Simulation summary

r2SCAN with HSE06 band edges predicts that Sb on Sn's site in Cu2HgSnS4 (space group I-42m) (in the growth that favours it most) has an E_f(q = +1, EF = E_VBM) of 0.30 eV, an E_f(q = 0, EF = E_VBM) of 0.98 eV and an E_f(q = -1, EF = E_VBM) of 1.91 eV.
r2SCAN meta-GGA gives a (1 1 0) slab of VMnAs (vanadium manganese arsenide) (space group P4/nmm) (a half layer of V termination above MnAs) a surface formation energy of 1.4 J/m2.
r2SCAN+rVV10 predicts that matlockite-type CaIF (space group P4/nmm) has a nearest-neighbour bond length d(Ca–F) of 2.35 Å and a nearest-neighbour bond length d(Ca–I) of 3.26 Å.
DD-RSH-CAM gives an Au substitutional on Al (Au(Al)) in aluminum nitride a zero-phonon line for hole capture in charge state -2 of 3.34 eV, a structural relaxation energy after a defect of charge -2 captures a hole of 0.63 eV, a mean phonon energy ħω for hole capture at q = -2 of 71 meV, a lower bound on the Huang–Rhys factor S for hole capture in charge state -2 of 8.8, a classical nonradiative hole-trapping barrier (defect charge -2 before capture) of 2.91 eV and an emission peak energy for radiative hole capture in charge state -2 of 2.71 eV.
HSE06 hybrid DFT predicts that a (101̄1) slab of BaAgP (barium silver phosphide) (space group P6₃/mmc) (a half layer of Ba termination above Ag, from the bulk band edges) has an E_vac − E_CBM of 1.6 eV.
r2SCAN with HSE06 band edges predicts that Al on Mg's site in Mg4ZnO5 (space group C2/m) (site 4i at 0.2 0 0.8, in the growth that favours it most) has an E_f(q = +1, EF = E_VBM) of -2.52 eV and an E_f(q = 0, EF = E_VBM) of 2.85 eV.
r2SCAN with HSE06 band edges predicts that a C substitutional on N (C(N)) in lithium aluminum nitride (space group Ia3̄) (position 24d, fractional coordinates 0.22, 0, 0.25, growth limit with the lowest E_form for this defect) has an E_form (EF at midgap) of 1.84 eV.
r2SCAN meta-GGA gives a self-trapped electron in K3(SeO4)F (space group I4/mcm) a self-trapping energy of 1.47 eV, a depth of the level below the bottom of the conduction band of 4.11 eV, a strain energy of the distorted lattice of 2.64 eV and a migration barrier of 0.96 eV.